Simulation summary

According to HSE06 (partly with r²SCAN force constants) + T-matrix and Boltzmann transport, oxygen-site carbon in α-gallia (space group R$\bar{3}$c) (1 × 10²⁰ cm⁻³ defects in the -1 charge state, 1 unpaired electron each, at 300 K in the relaxation time approximation, excluding scattering by free carriers) (remark: the same calculation in r2SCAN missed its lab check on dopants that give free carriers; the defect's scattering is probably a little low; leaves out scattering by the defect's spin or reorientation; the change in the bonds probably reaches beyond the atoms calculated) has a phonon frequency (below which 50% of the heat is carried) of 2.5 THz and a phonon mean free path (below which 50% of the heat is carried) of 58 nm.

According to r²SCAN + T-matrix and Boltzmann transport, hafnium-site cobalt in monoclinic hafnium dioxide (within the relaxation time approximation at 300 K, 1 × 10^20 defects per cm^3, each with charge -2 and 3 unpaired electrons, no scattering by free carriers) (remark: this method missed its lab check on dopants that give free carriers; the defect's scattering is probably a little low; leaves out scattering by the defect's spin or reorientation; the host's anharmonic force constants fit less well than usual) has a phonon frequency (below which 50% of the heat is carried) of 2.2 THz and a phonon mean free path (below which 50% of the heat is carried) of 38 nm.

According to r²SCAN + T-matrix and Boltzmann transport, zinc-site manganese in rhombohedral IGZO (ZnInGaO$_4$) (space group R3m) (RTA at 300 K, ordered configuration, 1×10²⁰ cm⁻³ defects in the +1 charge state with 4 unpaired electrons each, without scattering by free carriers) (remark: this method missed its lab check on dopants that give free carriers; the defect's scattering is probably a little low; leaves out scattering by the defect's spin or reorientation; the real, disordered material conducts heat much less well) has a phonon frequency (below which 50% of the heat is carried) of 1.7 THz and a phonon mean free path (below which 50% of the heat is carried) of 190 nm.

According to HSE06 (partly with r²SCAN force constants) + T-matrix and Boltzmann transport, silicon-site zinc in 4H-carborundum (4H, Si(h) site, q = -1, 1 unpaired e⁻, no phonon–carrier scattering, defect density 1e20 cm⁻³, RTA at 300 K) (remark: the same calculation in r2SCAN missed its lab check on dopants that give free carriers; the defect's scattering is probably a little low; leaves out scattering by the defect's spin or reorientation; rough, as its electronic state depends on the k-points) has a phonon frequency (below which 50% of the heat is carried) of 2.6 THz and a phonon mean free path (below which 50% of the heat is carried) of 1800 nm.

According to HSE06 (partly with r²SCAN force constants) + T-matrix and Boltzmann transport, a phosphorus interstitial in corundum (aluminium oxide) (BTE-RTA, T = 300 K, q = -1, n$_{def}$ = 1e20 cm⁻³, carrier-phonon scattering not included) (remark: the same calculation in r2SCAN missed its lab check on dopants that give free carriers; the defect's scattering is probably a little low) has a phonon frequency (below which 50% of the heat is carried) of 3.6 THz and a phonon mean free path (below which 50% of the heat is carried) of 38 nm.

At the PBEsol (partly with r²SCAN force constants) + T-matrix and Boltzmann transport level, substitutional bromine in elemental silicon (Si) (1 × 10²⁰ cm⁻³ defects in the +2 charge state, 1 unpaired electron each, at 300 K in the relaxation time approximation, excluding scattering by free carriers) (remark: the same calculation in r2SCAN missed its lab check on dopants that give free carriers; leaves out scattering by the defect's spin or reorientation; from a small supercell, whose images affect the defect strongly) shows a phonon frequency (below which 50% of the heat is carried) of 1.3 THz and a phonon mean free path (below which 50% of the heat is carried) of 1400 nm.